First-principles data

Q: What does optB86b-vdW+U+SOC give for NpBr4 in I41/amd (+2.25% biaxial strain in the (100) plane)?
A: The net magnetization is 0.4 μB per atom.